First-principles data

crystal & system & functional & remark & result \\
\hline
dissociation of adsorbed CoF into adsorbed Co and adsorbed F on Co/Si-terminated CoSi$_{2}$(110) & - & RPBE//rev-vdW-DF2 & this method puts whole depositions too far uphill & reaction energy (each species adsorbed separately) -2.09 eV \\
the reaction CH3OH* → CH3* + OH* on Rh(211) precovered with 1.7 (Cp) per nm² & 1.78 nm² cell & r2SCAN+rVV10//rev-vdW-DF2 & not checked against measurements; the search may have missed a lower arrangement of the layer; the slab's lower magnetic state isn't used & reaction energy (each species adsorbed separately) -1.10 eV \\
amorphous SiO$_{2}$ with 4.1×10¹⁴ OH/cm² & reaction O-H* + O-B(OH)2* → (O)2B(OH)* + H2O (condensation; following O-H* + BCl3 → O-BCl2* + HCl and then O-BCl2* + H2O → O-BCl(OH)* + HCl and then O-BCl(OH)* + H2O → O-B(OH)2* + HCl; the grafted B is bonded to one O of the surface), 1.45 nm² slab cell & HSE06-D3(BJ)//r2SCAN+rVV10 & not checked against measurements; one patch of a glass that a learned potential made & reaction energy (to the separated products) 0.21 eV; reaction energy (to the separated products, at the best site found) 0.07 eV; reaction energy (to the adsorbed products, before desorption) -0.18 eV; desorption energy of the gaseous product 0.39 eV \\
surface reaction SiF$_{2}$N(CH$_{3}$)$_{2}$* → SiFN(CH$_{3}$)$_{2}$* + F* over ZrSi$_{2}$(021), Si-terminated, axes c < a < b & - & optB88-vdW//rev-vdW-DF2 & not checked against measurements & reaction energy (each species adsorbed separately) 0.15 eV \\
the reaction Al(CH3CH(CH2)CH3)2(acac)* → Al(CH3CH(CH2)CH3)2* + acac* on Al-terminated NiAl(100) & acac: acetylacetonate & optB88-vdW//rev-vdW-DF2 & this method puts whole depositions too far uphill & reaction energy (each species adsorbed separately) 0.21 eV \\
reaction Al(CH3CH(CH2)CH3)2* → Al(CH3CH(CH2)CH3)* + CH3CH(CH2)CH3* on Al/Cu-terminated θ-CuAl2(101) & - & optB88-vdW//rev-vdW-DF2 & this method puts whole depositions too far uphill & reaction energy (each species adsorbed separately) 0.10 eV \\
HCl* → Cl* + H* on Si-terminated NbSi$_{2}$(10$\bar{1}$2) with 13.7 F/nm² precoverage & simulation cell of 1.53 nm² in the surface plane & r2SCAN+rVV10//rev-vdW-DF2 & not checked against measurements; the surface itself rearranges; may include a further rebuilding of the surface & reaction energy (each species adsorbed separately) -1.24 eV \\
mono-F-terminated Si(100)-(2×1) (one F bonded to each dimer atom) & etch step (*Si)2SiF2 + Cl(g) → (*Si)SiClF2 + *Si• (Cl• breaking the Si-Si back bond; once the site has reacted with 1 F2), lateral cell area of 1.18 nm² & r2SCAN+rVV10 & not checked against measurements; the path was followed in a higher electronic state; without the halogen atom's spin-orbit coupling & reaction energy (from the separated reactants to the product) -2.13 eV \\
reaction Al(CH$_{3}$)I* → AlI* + CH$_{3}$* on Al-terminated D0₂₃-ZrAl$_{3}$(110) & - & r2SCAN+rVV10//rev-vdW-DF2 & this method puts whole depositions too far uphill & reaction energy (each species adsorbed separately) 0.34 eV \\
Si$_{0.5}$Ge$_{0.5}$(100)-2×1 with one F saturating the dangling bond of each dimer atom & etch step (*Si)GeF3 + *Ge-F → *Si + *Ge + GeF4(g) (GeF4 leaving, with a neighbour's F; once the site has reacted with 2 F2), at the Ge that starts bonded to F at 1.70, F at 1.76, F at 1.76, F at 2.27 and Si at 2.37 Å, whose 2.37 Å bond breaks, 1.22 nm² cell & HSE06-D3(BJ)//r2SCAN+rVV10 with a ωB97M-V cluster correction & not checked against measurements; may include the relief of strain in an etched pit; one random arrangement of the alloy & reaction energy (to the adsorbed products, before desorption) 1.41 eV \\
vitreous As$_{2}$Se$_{3}$ & reaction As-Se + H2 → As-H + H-Se of one molecule with one As-Se bond, lowest obtained in a survey of bonds of the same type & r2SCAN on r2SCAN+rVV10 geometries & the same calculation in r2SCAN+rVV10 missed its lab check on reaction energies; a learned potential made the glass & reaction energy (from the free gas and the empty glass, negative if favourable) 0.22 eV \\
elementary step SiH(CH$_{3}$)$_{3}$* + * → Si(CH$_{3}$)$_{3}$* + H* on Ni(111) & - & r2SCAN+rVV10//rev-vdW-DF2 & not checked against measurements & reaction energy (each species adsorbed separately) -1.11 eV \\
amorphous SrTiO3 & reaction Ti-O + HCl → Ti-Cl + H-O of one molecule with one Ti-O bond, at one 1.83 Å bond picked as typical, with the attacked Ti bonded to 5 O, and the leaving O to 2 Ti and 2 Sr at angles of 90°, 94° and 129° to the bond & r2SCAN+rVV10 & this method missed its lab check on reaction energies; a learned potential made the glass; other bonds change too; the search is unsure in glasses with a metal; the molecule falls apart with no barrier; the attacked bond doesn't fully break & reaction energy (from the free gas and the empty glass, negative if favourable) 0.17 eV \\
reaction step RuF5* + Al(CH3CH(CH2)CH3)3* → RuF4* + Al(CH3CH(CH2)CH3)3F* on RuAl(110) with both Al and Ru in the terminating layer & - & optB88-vdW//rev-vdW-DF2 & this method puts whole depositions too far uphill & reaction energy (each species adsorbed separately) -1.03 eV \\
elementary step Ir(CH$_{2}$CHCH$_{2}$)(CO)$_{3}$* + * → Ir(CH$_{2}$CHCH)(CO)$_{3}$* + H* on Ir(111) & - & optB88-vdW//rev-vdW-DF2 & this method puts whole depositions too far uphill; a bond is so stretched that an adsorbate may be little more than its pieces; a ligand is bound by another atom than usual & reaction energy (each species adsorbed separately) 0.04 eV \\
formation of SiCl* and Cl* from SiCl$_{2}$* on the Co/Si-terminated CoSi(100) slab with O preadsorbed at an areal density of 10.2 nm⁻² & simulation cell of 1.17 nm² in the surface plane & r2SCAN+rVV10//rev-vdW-DF2 & not checked against measurements; the surface itself rearranges; the energy of spin polarization is rev-vdW-DF2's; the layer rearranges into a lower form than its reference; an adsorbed state may be short-lived; may include a further rebuilding of the surface; the slab's lower magnetic state isn't used & reaction energy (each species adsorbed separately) -0.08 eV \\
reaction SiH$_{3}$CH$_{3}$* → CH$_{3}$* + SiH$_{3}$* on Si-terminated Mo$_{3}$Si(110) precovered with 3.7 PF$_{3}$ per nm² & simulation cell of 1.35 nm² in the surface plane & optB88-vdW//rev-vdW-DF2 & not checked against measurements; the layer rearranges into a higher form than its reference, and a lower one may exist & reaction energy (each species adsorbed separately) 0.40 eV \\
β-Si$_{3}$N$_{4}$(0001) surface with 6.0 NH$_{2}$ and 6.0 NH groups per nm² & etch step (*N)2TiF2 + HF(g) + H2O(g) → (*N)TiF3 + *NH + H2O(g) (HF breaking the Ti-N back bond, with H2O as the proton's relay; once the site has reacted with 1 HF; Ti in place of the reacting Si atom; the site also has a dative bond to *NH2), lateral cell area of 1.50 nm² & RPBE//r2SCAN+rVV10 & not checked against measurements; other bonds change too & reaction energy (from the separated reactants to the separated products, at the best site found) -1.40 eV \\
reaction Al(CH$_{3}$CH(CH$_{2}$)CH$_{3}$)3* → Al(CH$_{3}$CH(CH$_{2}$)CH$_{3}$)2* + CH$_{3}$CH(CH$_{2}$)CH$_{3}$* on Al-terminated Ni$_{2}$Al$_{3}$(10$\bar{1}$1) & - & rev-vdW-DF2 & this method puts whole depositions too far uphill & reaction energy (each species adsorbed separately) -0.86 eV \\
CHCHCHCHCCHCH(ads) → CHCHCCHCCHCH(ads) + H(ads) on Al/Cu-terminated η2-CuAl(001) in the b < c < a axis setting & - & r2SCAN+rVV10//rev-vdW-DF2 & not checked against measurements & reaction energy (each species adsorbed separately) 0.04 eV \\
vitreous GeS$_{2}$ & reaction S-S + CH3OH → S-OCH3 + H-S of one molecule with one S-S bond, 3-bond average, typical sites & rev-vdW-DF2 on r2SCAN+rVV10 geometries & the same calculation in r2SCAN+rVV10 missed its lab check on reaction energies; a learned potential made the glass & reaction energy (from the free gas and the empty glass, negative if favourable) 0.70 eV \\